DFT results

1. RaAcS2 in R-3m, (10-17) surface: r2SCAN surface energy γ 0.6 J/m^2
2. Li2SrSiO4 (0001) surface in P3_121, No. 152: r2SCAN surface energy γ 1.2 J/m^2